Computed values

| compound | symmetry | case | method | remark | result |
|---|---|---|---|---|---|
| tetragonal BaLa$_{2}$Nb$_{2}$O$_{9}$ | I4/mmm, No. 139 | +1% axial strain in the [100] direction | DFT (PBEsol) | doubtful | reciprocal of the direction-averaged inverse hole effective mass 1.800 m_0 |
| orthorhombic S$_{8}$O | Pca2$_{1}$, No. 29 | under 4 GPa pressure | rev-vdW-DF2 | doubtful | reciprocal of the direction-averaged inverse hole effective mass 1.169 m_0 |
| triclinic C$_{10}$H$_{8}$ClNO$_{2}$S | P$\bar{1}$, No. 2 | - | HISS | doubtful | reciprocal of the direction-averaged inverse hole effective mass 5.791 m_0 |
| orthorhombic TlInF$_{2}$ | Amm2, No. 38 | - | TASK | doubtful | reciprocal of the direction-averaged inverse hole effective mass 1.582 m_0 |
| monoclinic C$_{4}$O$_{2}$Se$_{4}$ | P2$_{1}$/c, No. 14 | (010) in-plane biaxial strain of +0.75% | r2SCAN+D4 | - | reciprocal of the direction-averaged inverse hole effective mass 3.210 m_0; elastic strain energy 0.257 meV per atom; avg. in-plane stress (+ = tension) 0.282 GPa |
| rhombohedral Ga$_{3}$Al$_{4}$P$_{6}$As | R3m, No. 160 | - | r2SCAN meta-GGA | - | reciprocal of the direction-averaged inverse hole effective mass 0.297 m_0 |
| C20H10N2 | P-1 | - | TASK | - | reciprocal of the direction-averaged inverse hole effective mass 3.090 m_0 |
| BeNa2GeS4 | I-4 | - | DFT (PBEsol) | - | reciprocal of the direction-averaged inverse hole effective mass 0.618 m_0; median optical excitation energy 6.089 eV |
| orthorhombic CsPo | Pbam, No. 55 | (001) in-plane biaxial strain of +1% | r2SCAN meta-GGA | - | reciprocal of the direction-averaged inverse hole effective mass 0.581 m_0 |
| tetragonal AgAlGeS$_{4}$ | I$\bar{4}$, No. 82 | - | r2SCAN meta-GGA | - | reciprocal of the direction-averaged inverse hole effective mass 1.273 m_0; G$_{Hill}$ 18.74 GPa; Young's modulus (Voigt–Reuss–Hill average) 48.85 GPa; elastic stiffness c11 60.57 GPa; elastic stiffness c12 22.43 GPa |
| hexagonal BN | - | uniaxial strain ∥ [1$\bar{1}$00]: +1.5%, transverse dimensions constant | rev-vdW-DF2 | doubtful | reciprocal of the direction-averaged inverse hole effective mass 0.972 m_0 |
| rhombohedral KB$_{2}$BiO$_{6}$ | R$\bar{3}$, No. 148 | - | DFT-LDA | doubtful | reciprocal of the direction-averaged inverse hole effective mass 3.974 m_0 |
| orthorhombic Sr$_{2}$BiPO$_{6}$ | Cmc2$_{1}$, No. 36 | lattice fixed to that of Ca$_{2}$BiPO$_{6}$ | r2SCAN meta-GGA | - | reciprocal of the direction-averaged inverse hole effective mass 6.049 m_0 |
| trigonal SrZn$_{7}$O$_{8}$ | P3m1, No. 156 | - | vdW-DF-cx | - | reciprocal of the direction-averaged inverse hole effective mass 0.635 m_0 |
| WMoS$_{3}$Se | - | free-standing 2D crystal, ε$_{yy}$ = +2%, other strain components zero, y in-plane and ⊥ shortest lattice vector | HISS | doubtful | reciprocal of the direction-averaged inverse hole effective mass 2.022 m_0 |
| Sn2Ta2O7 | C2/m | - | r2SCAN meta-GGA | - | reciprocal of the direction-averaged inverse hole effective mass 0.888 m_0 |
| tetragonal PbB$_{2}$Te$_{4}$ | I422, No. 97 | - | DFT (PBEsol) | - | reciprocal of the direction-averaged inverse hole effective mass 0.304 m_0; G$_{Hill}$ 21.00 GPa; Young's modulus (Voigt–Reuss–Hill average) 53.23 GPa; elastic stiffness c11 55.26 GPa; elastic stiffness c12 27.85 GPa |
| triclinic C$_{5}$H$_{7}$N$_{11}$O$_{6}$ | P$\bar{1}$, No. 2 | under 0.5 GPa pressure | vdW-DF-cx | doubtful | reciprocal of the direction-averaged inverse hole effective mass 4.667 m_0 |
| thortveitite-type Zn$_{2}$V$_{2}$O$_{7}$ | - | (001) in-plane biaxial strain of -4.5% | LDA (VWN) | - | reciprocal of the direction-averaged inverse hole effective mass 2.312 m_0 |
| rhombohedral BSe | R$\bar{3}$m, No. 166 | under 3 GPa pressure | PBEsol+D3 | - | reciprocal of the direction-averaged inverse hole effective mass 0.469 m_0 |
| NaAlTe2 | I-42d | - | DFT-LDA | - | reciprocal of the direction-averaged inverse hole effective mass 0.430 m_0; elastic stiffness c11 55.74 GPa; elastic stiffness c12 24.26 GPa; elastic stiffness c13 22.77 GPa; elastic stiffness c33 18.99 GPa |
| monoclinic C$_{3}$H$_{9}$ClSi | P2$_{1}$/m, No. 11 | under 1 GPa pressure | rVV10 | doubtful | reciprocal of the direction-averaged inverse hole effective mass 1.662 m_0 |
| orthorhombic In$_{5}$AlSb$_{6}$ | C222, No. 21 | - | r2SCAN meta-GGA | - | reciprocal of the direction-averaged inverse hole effective mass 0.058 m_0 |
| CaIrO3-type Ga$_{2}$O$_{3}$ | Cmcm, No. 63 | - | DFT (PBEsol) | - | reciprocal of the direction-averaged inverse hole effective mass 1.250 m_0 |